Calculated properties

| Crystal | Symmetry | System | Functional | Remark | Result |
|---|---|---|---|---|---|
| bare Ru(0001) slab | - | tricarbonyl(1,3-cyclohexadiene)ruthenium adsorbed on a full inhibitor layer of pyridine (bound by pyridine → pyridine*; 2.5 per nm²), less one molecule per cell,, in-plane cell area 1.57 nm² | optB88-vdW//r2SCAN+rVV10 | not checked against measurements | molecular adsorption energy, E(surface + molecule) − E(surface) − E(molecule) -3.20 eV |
| Pd2Si | P-62m, No. 189 | V_Pd-V_Si divacancy | r²SCAN | not checked against measurements; the vibrations may not be converged with the k-points; a lower path may exist; may depend on the cell's size; the crystal distorts easily, so it may depend on the cell; may be far off, as the crystal is nearly unstable | Vineyard attempt frequency in the basal plane 140 THz |
| W on Au(100) in pseudomorphic registry | - | - | RPBE | the same calculation in r2SCAN+rVV10 missed its lab check on wetting; a stack has a lower form in a 2×2 cell | differential formation energy per atom of monolayer 1, unstrained bulk metal reference (wetting if negative) 2.45 eV; ΔEf (ML 2) per atom vs. unstrained bulk metal -0.13 eV; first-monolayer wetting energy per unit area relative to the bulk metal (negative = wetting) 4.45 J/m2; adsorption energy per atom of the first monolayer, free-atom reference (positive = exothermic) 5.21 eV; energy per atom to bury the first monolayer beneath the top substrate layer -1.38 eV |
| symmetric Σ5 [001] tilt grain boundary on the (310) plane of CsCl-type RuAl containing Cl in place of Ru | - | 1.18 solute atoms per nm² | LAK + Landauer transport | the same calculation in r2SCAN missed its lab check on pure metals' clean boundaries | added area-specific resistance vs. the undoped boundary -0.2 fΩ m²; area-normalized resistance 2.36 fΩ m²; mean electron reflectivity 75.5 %; area-normalized Landauer conductance 0.3195 ×10¹⁵ S/m² |
| gas-phase dissociative attachment (e + MoCl5(OH) → OH⁻ + MoCl5) | - | - | r2SCAN-D4//ωB97X-D3(BJ) | not checked against measurements | thermochemical threshold at 0 K 0.61 eV |
| one N atom replacing one O atom in amorphous In-Zn oxide (In:Zn atomic ratio 2:1) | - | O site, d(O–Zn) = 1.94, 2.03 Å and d(O–In) = 2.19, 2.20 Å in the pristine structure | HISS | a learned potential made the glass; not checked against measurements, and a related check on crystals missed; one site in one model | charge-state transition level (+/−) under the CBM 0.97 eV; charge-state transition level (+/−) referenced to the VBM 1.81 eV |
| amorphous In-Ga oxide (In:Ga = 3:1) | - | O atom (neighbours Ga at 1.84 Å (which has 4 O), In at 2.08 Å (5 O), In at 2.13 Å (5 O); 2.16 Å from the defect) at an O vacancy (charge +2; the missing O was bonded to 4 In; nearest metals In at 2.3 Å, In at 2.3 Å, In at 2.5 Å, In at 3.0 Å and In at 3.2 Å) | LAK on r2SCAN geometries | such values missed their lab check; a learned potential made the glass; includes a lasting rearrangement of the glass | ¹⁷O C_Q 5.55 MHz; η (EFG) 0.14 |
| Ti + La system (two neutral atoms in free space) | - | lowest-energy state found, zero impact parameter, as a function of c.m. collision energy | scalar-relativistic MP2 | not checked against measurements | distance of closest approach at 30 eV 1.381 Å; distance of closest approach at 100 eV 1.108 Å; distance of closest approach at 300 eV 0.860 Å; distance of closest approach at 1000 eV 0.611 Å; distance of closest approach at 3000 eV 0.4343 Å |
| gaseous CF2Br2⁺ | - | doublet, cation of: dibromodifluoromethane | ωB97X-D3(BJ) | - | Hirshfeld atomic charge of C 0.20 e; partial charge per F atom (Hirshfeld) 0.01 e; partial charge per Br atom (Hirshfeld) 0.38 e; Hirshfeld spin population on the C atom 0.02; per-atom F Hirshfeld spin population 0.00; per-atom Br Hirshfeld spin population 0.49 |
| Nb6Zn7 | R-3m, No. 166 | r2SCAN-relaxed structure | PBEsol | - | Sharvin conductance per unit area through the (0001) plane 0.279 ×10¹⁵ S/m²; Sharvin conductance per unit area through the (10-10) plane 0.234 ×10¹⁵ S/m²; Sharvin conductance per unit area through the (11-20) plane 0.232 ×10¹⁵ S/m²; Sharvin conductance per unit area through the (10-11) plane 0.239 ×10¹⁵ S/m² |
| amorphous gallium-zinc oxide (2:1 Ga:Zn) | - | H atom (neighbours Ga at 1.56 Å (which has 3 O), Ga at 1.87 Å (4 O); nearest O at 2.43 and 2.45 Å) at an O vacancy holding two H (charge 0; as two H on metals; the missing O was bonded to 3 Ga; nearest metals Ga at 1.6 Å, Ga at 2.2 Å, Ga at 3.1 Å, Zn at 3.2 Å and Ga at 3.3 Å) | HSE06 on r2SCAN geometries | such values missed their lab check, which had only other elements; a learned potential made the glass | ²H QCC (C_Q) 0.094 MHz; η (EFG) 0.16 |
| gaseous HONO | - | name: nitrous acid | ωB97M-V//ωB97X-D3(BJ) | - | vertical IP 11.55 eV; adiabatic ionisation energy 10.82 eV; EA_adiab 0.34 eV |